Simulation summary

According to PBEsol, Hf6Re2WPt3 (Cmmm) has a formation energy of -0.67 eV atom⁻¹.
According to HLE17, Ba2SrS3(10-10) (P-3m1) (film thickness 15.2 Å) has an ionization potential (IP) of 4.48 eV.
According to MGGAC, a Se atom occupying an O lattice site (site 2 of 4) in carlfriesite (CaTe3O8) (substitution level 1/16) has a calculated largest Eg near the Fermi energy of 2.545 eV and a calculated E_gap (HOMO-LUMO) of 2.545 eV.
According to r2SCAN, InGa3As4 (Amm2) has a formation energy of -0.34 eV atom⁻¹.
According to SCAN+rVV10, Cs2CeI6(111) (Fm-3m) (film thickness 20.3 Å) has an electron affinity (EA) of 5.08 eV.
According to TPSS, KAuSe (Cmcm) (remark: doubtful: it includes the strain energy of another functional's geometry) has a formation energy of -0.69 eV atom⁻¹.
At the LDA level, an ultrathin sheet of Mo4S5Se2Te (Pm) (1 ML) (remark: doubtful) shows an electron affinity (EA) of 3.76 eV.
At the PBEsol level, Mg2Sc2Ir4B(101) (I4/mmm) (film thickness 4.7 Å) shows a surface formation energy of 1.73 J/m^2.